Calculated properties

At the DFT-PBE level, L12-structured Rh3Ta with the Ta-richness parameter set to 0.8 shows a mean surface energy of 2.46 J/m², a spread of the work function of 349 meV and a mean surface stress of 1.61 N/m.
At the VASP (PBEsol) level, TaMo (B2) at Mo richness 0.15 shows a mean surface energy of 2.90 J/m², a spread of the work function of 464 meV and a mean surface stress of 1.72 N/m.
At the DFT-PBE level, RuAl (B2) with Al richness of 0.8 shows a mean surface energy of 1.44 J/m², a spread of the work function of 96 meV and a mean surface stress of -1.87 N/m.